DFT results

| compound | system | functional | remark | result |
|---|---|---|---|---|
| surface reaction SiH4* → SiH3* + H* over NiSi(111) (Ni/Si termination) at a Me-amd coverage of 1.9 per nm² | 1.54 nm² cell, Me-amd: N,N'-dimethylacetamidinate | harmonic transition-state theory on optB88-vdW//rev-vdW-DF2 | the same calculation in rev-vdW-DF2 missed its lab check on clean surfaces' barriers; an adsorbed state may be short-lived; the search may have missed a lower arrangement of the layer | log10 k_f(200 °C) in s⁻¹ 5.3; log10 k_f(300 °C) in s⁻¹ 6.2; log10 k_f(400 °C) in s⁻¹ 6.8 |
| reaction Rh(hfac)(CO)2* → Rh(CF3C(O)CC(CF3)O)(CO)2* + H* on Rh(111) precovered with 0.6 hfac per nm² | 1.57 nm² cell, hfac: hexafluoroacetylacetonate | harmonic transition-state theory on r²SCAN+rVV10//rev-vdW-DF2 | the same calculation in rev-vdW-DF2 missed its lab check on clean surfaces' barriers; the slab's lower magnetic state isn't used; may be too fast, as any rise to the separated fragments isn't counted | log10 k_f(200 °C) in s⁻¹ 0.0; log10 k_f(300 °C) in s⁻¹ 2.4; log10 k_f(400 °C) in s⁻¹ 4.1; log10 γ (reaction probability per gas-phase collision with the surface, no blocking by the layer, 300 °C) 0.0 |